First-principles data

When rhombohedral ordered AlP0.2Sb0.8 (space group R3m) is calculated with r2SCAN meta-GGA, the hole mass (harmonic mean over directions) is 0.229 m_e.